First-principles data

LDA gives two WSSe layers sliding from AbA BcB to AbA CaC stacking, the top one S-W-Se and the bottom one Se-W-S from below (biaxially strained by -4%, stacking written from the bottom layer up, anion sites capitalized) (remark: the same calculation in r2SCAN+rVV10 missed its lab check) a width of a shear domain wall (Frenkel-Kontorova model) of 4.46 nm. optB86b-vdW gives a bilayer of α-In2Se3-type In2S3, upper layer fourfold side up and lower layer fourfold side down, sliding from AbBcA BaCcB to AbBcA CbAaC stacking (biaxially strained by -2%, stacking written from the bottom layer up, anion sites capitalized) (remark: the same calculation in r2SCAN+rVV10 missed its lab check; a layer's own planes slip at some shifts, so it may keep its form only by symmetry) a width of a shear domain wall (Frenkel-Kontorova model) of 3.46 nm.